First-principles data

At the r²SCAN+rVV10 level, C34H32N2O4 [P-1, No. 2] shows an electron effective mass of 12.00 m_e.
According to r²SCAN, AgMg3C4O12 [C2, No. 5] has an electron effective mass of 8.20 m_e.
According to r²SCAN, SrGeO3 (strontium germanate) [C2/c, No. 15] has an electron effective mass of 0.43 m_e.
According to r²SCAN+U, Rb2NaNi2F7 [I4/mmm] has an electron effective mass of 4.50 m_e.
At the r²SCAN+rVV10 level, Ga2RaBr8 [C2/m, No. 12] shows an electron effective mass of 0.39 m_e.
At the r²SCAN+rVV10 level, C3H2N2O3 [P21/c] shows an electron effective mass of 3.10 m_e.
According to r²SCAN+rVV10, SrTlPO4 [P21/m, No. 11] has an electron effective mass of 0.98 m_e.
According to r²SCAN+rVV10, C20H24N6NiO4 [P-1, No. 2] has an electron effective mass of 12.00 m_e.